Computed values

compound & case & method & remark & substitution energy E$_{sub}$ [eV] \\
\hline
zinc-blende aluminum phosphide & point defect In$_{Al}$, 1 of 16 replaced & PW91 & doubtful: it includes the strain energy of another functional's geometry & 0.97 \\